rev-vdW-DF2 predicts that CH3C(O)CHCCH2 on PtSi(011) (axes b < a < c), Si termination, precovered with 15.8 Si per nm² (1.58 nm² cell) (remark: the surface itself rearranges; the search may have missed a lower arrangement of the layer) has a shortest C–Si bond length between adsorbate and surface of 1.90 Å, a shortest O–Si bond length between adsorbate and surface of 1.71 Å, a r_max(C–C), adsorbate-internal bonds of 1.56 Å and a length of the C–O bond in the adsorbed state of 1.38 Å.
rev-vdW-DF2 predicts that Zr(cyclo[C(CH2)CHCHCHCH])(CH3O)(MeCp)(CH3) adsorbed on Si-terminated ZrSi2(021) (axes c < a < b) has a shortest C–Si bond length between adsorbate and surface of 1.94 Å, a shortest C–Zr bond length between adsorbate and surface of 2.82 Å, a shortest H–Zr bond length between adsorbate and surface of 2.27 Å, a longest Zr–C bond in the adsorbed species of 2.60 Å, a r_max(C–C), adsorbate-internal bonds of 1.50 Å and a length of the Zr–O bond in the adsorbed state of 1.96 Å.
rev-vdW-DF2 gives cyclo[CCCHCHCHCH] adsorbed on Si-terminated tetragonal WSi2(112) precovered with 14.5 Si per nm² (1.24 nm² cell) (remark: the surface itself rearranges; an adsorbed state may be short-lived; the search may have missed a lower arrangement of the layer) a shortest C–Si bond length between adsorbate and surface of 1.90 Å and a r_max(C–C), adsorbate-internal bonds of 1.43 Å.
rev-vdW-DF2 gives CH2CHCHCH2* on the Si-terminated hexagonal MoSi2(10-11) surface a shortest C–Si bond length between adsorbate and surface of 1.94 Å and a r_max(C–C), adsorbate-internal bonds of 1.50 Å.